Calculated properties

| formula | symmetry | case | functional | remark | result |
|---|---|---|---|---|---|
| hexagonal Sb | #194 | - | DFT (LDA) | - | density of states within about 0.2 eV of the Fermi level 0.645 states/eV per atom; mean Fermi velocity 12.12 10⁵ m/s |
| orthorhombic C1 Hf1 N3 Ti3 | #38 | under biaxial strain of +2.25% in the (100) plane | DFT (r2SCAN) | - | density of states within about 0.2 eV of the Fermi level 0.369 states/eV per atom |
| orthorhombic In2 Sb2 Se3 Te3 | #44 | ε_[001] = -3%, uniaxial | DFT (LDA) | - | density of states within about 0.2 eV of the Fermi level 0.385 states/eV per atom; energy relative to the unstrained cell 3.409 meV/atom; uniaxial stress, positive in tension -1.358 GPa |
| tetragonal Co1 Hf1 Ni1 Si2 | #119 | under biaxial strain of +1.2% in the (110) plane | RPBE | - | density of states within about 0.2 eV of the Fermi level 0.596 states/eV per atom; spin polarisation near the Fermi level 7.83 %; largest spin moment on one atom 0.473 μB |
| tetragonal Au1 Cl2 Na1 | #123 | - | DFT (r2SCAN) | doubtful | density of states within about 0.2 eV of the Fermi level 0.084 states/eV per atom |
| hexagonal C2 W1 Zr1 | #187 | under biaxial strain of +2% in the (0001) plane | DFT-PBE | - | density of states within about 0.2 eV of the Fermi level 0.652 states/eV per atom; mean Fermi velocity 2.905 10⁵ m/s; energy relative to the unstrained cell 16.93 meV/atom; mean in-plane stress, positive in tension 11.08 GPa |
| orthorhombic C1 Ca1 Co2 O1 | #69 | under an applied pressure of 8 GPa | DFT-PBE | - | density of states within about 0.2 eV of the Fermi level 0.493 states/eV per atom |
| Zr3Ti2N5 | C2/m | +2.25% shear strain between [001] and [010] | DFT-PBEsol | - | density of states within about 0.2 eV of the Fermi level 0.384 states/eV per atom; energy relative to the unstrained cell 3.417 meV/atom; shear stress 4.469 GPa |